First-principles data

InLu₃N₄ (C2/m, No. 12), C2/m atomic arrangement with 46% mixed pairs by PET-MAD-S 1.6 (machine-learned potential) -> formation energy per atom -1.59 eV atom⁻¹
Al₄Ni₃ (C2/m, No. 12) by EAM (force field) -> atomic volume 13.9 A^3/atom